{"formula": "FePd9Ti2", "sg": "#123", "xc": "r2SCAN", "elastic stiffness constant C13 [GPa]": 155.6, "elastic stiffness constant C33 [GPa]": 261.3, "elastic stiffness constant C44 [GPa]": 112.3, "maximum site-projected spin moment [μB]": 3.669, "Voigt-Reuss-Hill Poisson ratio ν_VRH": 0.308, "longitudinal wave velocity of the polycrystalline aggregate [km s⁻¹]": 5.399}